Simulation summary

Na3TeF (space group Pm-3m), at 6 GPa by DFT-PBEsol → mean atomic volume 17.7 Å3/atom
orthorhombic Mg3HgTeSe3 (space group Amm2, no. 38) by TM → calculated band gap E_g 1.00 eV
orthorhombic Rh2Y2Mg (space group Immm, no. 71) by DFT-HSE06 (remark: without LO-TO splitting) → highest optical phonon frequency at Γ 321 cm-1
rhombohedral MgRb4P2 (space group R-3m, no. 166) by HSEsol → softest optical mode frequency at q = 0 (negative if unstable) 38.41 cm-1